Computed values

[hybrid DFT (HSE06)] InPdF6 [P-1]: electronic permittivity = 2.77, refractive index = 1.66, birefringence = 0.058, reflectance below the gap = 0.062, electronic polarisability = 9.61 Å³ per formula unit
[DFT (r2SCAN)] YLa3O6 [R-3], for T = 600 K: frequency below which heat is carried (50%) = 48 cm-1, frequency below which heat is carried (90%) = 118 cm-1